Q: What does rev-vdW-DF2 give for HI adspecies on the Si termination of CoSi2(111) (remark: some starts fell apart, so it may be short-lived)?
A: The d_I–H of the adsorbed species is 1.65 Å.